DFT results

Formula	Symmetry	System	Theory	Remark	Result
Mn6RuPtN2	P4/mmm	+0.75% biaxial strain in the (001) plane	MACE-MPA-0 (machine-learned potential)	-	strain energy per atom 1.058 meV per atom; mean in-plane stress σ_∥ (positive = tensile) 1.944 GPa
tetragonal Cd₇Sb	P4/mmm	-	SCAN	doubtful	electronic density of states near the Fermi level (within about 0.2 eV) 0.408 states/eV per atom